First-principles data

r²SCAN+rVV10 run on amorphous GeSe2, one Ne atom, at one cell's bottleneck, centred 2.62 Å from the nearest atom of the undisturbed glass, closest contact Ne to Se 2.84 Å, at the transition state (remark: a learned potential made the glass) finished: atoms-in-molecules (AIM) charge on neon = -0.06 e, displacement of the most displaced atom of the amorphous host = 0.50 Å, host strain energy = 0.17 eV